{"formula": "ReTe2", "sg": "Pa-3", "xc": "PET-OMAD-S (machine-learned potential)", "formation energy [eV per atom]": 0.2}
{"formula": "Ga2PSb", "sg": "R-3m", "xc": "optB88-vdW", "density of states within about 0.2 eV of the Fermi level [states/eV per atom]": 0.447, "mean Fermi velocity [10⁵ m/s]": 9.015}